compound	space group	case	functional	result
tetragonal Cu₃Si (101)	I4/mmm	Si termination above Cu and Cu and, on the other side, Cu termination above Si, Cu and Cu	r2SCAN	γ_avg 1.62 J/m2; average isotropic surface stress (positive = tensile) 1.2 N/m
triclinic C₁₂H₈Cl₂CoN₄S₂ (100)	P1̄	half a layer of H termination above CH (out of C₂HS), Cl, half a layer of C, CS, H, C, N, HN, C, C, Co, C, C, HN, N, C, H, H, CS, Cl, 2 C, Cl, H, C, C₂HS, 2 C, N, 2 H and CHN and, on the other side, H termination above Cl, half a layer of C, H, C, CS (out of C₂HS), 2 C, N, half a layer of H and CHN	r2SCAN+rVV10	γ_avg 0.18 J/m2; average isotropic surface stress (positive = tensile) 0.0 N/m
Zr3Ti2Ga3	P63/mcm	(10-11) surface, ending in 2 Zr over TiGa and, on the other side, ending in TiGa over ZrGa	r2SCAN	γ_avg 2.02 J/m2; average isotropic surface stress (positive = tensile) 0.9 N/m
CsSrF3	Pm-3m	(100) surface, ending in SrF2 over CsF and, on the other side, ending in CsF over SrF2	r2SCAN	γ_avg 0.37 J/m2; position of filled surface states above the valence band edge 0.73 eV; average isotropic surface stress (positive = tensile) 0.5 N/m
tetragonal MgCaSr₂ (101)	P4mm	half a layer of Ca termination above Sr and, on the other side, half a layer of Ca termination above Mg	r2SCAN	γ_avg 0.52 J/m2; average isotropic surface stress (positive = tensile) 0.2 N/m
tetragonal AlBaGeF (001)	P4/nmm	half a layer of Ba termination above 2 F and, on the other side, half a layer of Ba termination above Ge	r2SCAN	γ_avg 0.83 J/m2; average isotropic surface stress (positive = tensile) 0.1 N/m
orthorhombic Rh₅RuY₆ (021)	Cmmm	half a layer of Rh termination above Y, Rh, Y and Ru and, on the other side, half a layer of Rh termination above Y, Rh, Y, Rh, Y, Rh, Y and Ru	r2SCAN	γ_avg 1.60 J/m2; average isotropic surface stress (positive = tensile) 1.6 N/m
rhombohedral Al₇Au₃Sm (101̄1)	R3̄c	Al termination above AuAl and Sm and, on the other side, Al termination above AuAl and Al	r2SCAN	γ_avg 1.34 J/m2; average isotropic surface stress (positive = tensile) 0.3 N/m